formula & system & functional & remark & C_Q (e²qQ/h) of ⁶⁷Zn [MHz] & ηQ \\
\hline
In-Zn-O in the amorphous phase (In:Zn at. ratio 1:2) & Zn atom (bonded to 4 O at 1.94 to 2.00 Å), pristine, quenched model 3 & DFT (r2SCAN) & such values missed their lab check; a learned potential made the glass & -6.0 & 0.21 \\